Computed values

KZnN (I4/mmm) by r2SCAN+rVV10 -> density 2.99 g/cm³, energy above competing phases 66 meV/atom, cohesive energy 2.57 eV/atom
TlScW2O8 (P2/c), neutral Tl vacancy, Tl-rich by DFT-r2SCAN -> formation energy 3.04 eV
CdS (C2/m) by DFT-HSE06 -> calculated least direct gap 2.16 eV [lab value: CdS (P63mc): band gap = 2.5 eV (298 K)]
Ta6NbPdS (P4/nmm), (001) surface by rev-vdW-DF2 -> work function 4.20 eV